Calculations on the (11-20) face of germanium carbide (GeC) in #187 (6.4 Å film) with r2SCAN+D3(BJ) yield a surface energy of 2.16 J/m2.
With LDA, we obtain for the (110) surface of Ti2Ni2AlBi in I-42d (4.1 Å film) (remark: doubtful: it includes the strain energy of another functional's geometry) a surface energy of 1.83 J/m2.
Calculations on the (110) face of Mo3 Ti5 in #123 (6.7 Å film) with PET-OMAD-S (machine-learned potential) yield a surface energy of 2.11 J/m2.
Calculations on the (110) face of Br2 Cs1 F2 Rb1 in #107 (11.8 Å film) with PBEsol yield a surface energy of 0.08 J/m2.